formula & symmetry & case & method & result \\
\hline
2H delafossite copper aluminum oxide & - & manganese substituting for copper (MnCu), 1 out of 8 & PBEsol+SOC & total spin magnetic moment of the cell 4 Bohr magnetons; maximum local spin moment 3.682 Bohr magnetons; largest orbital moment magnitude on any atom 0.037 Bohr magnetons \\
Nb2Pd & Fmmm & (100) surface, 9.0 Å film & HISS+SOC & E$_{vac}$ − E$_{F}$ 3.82 eV \\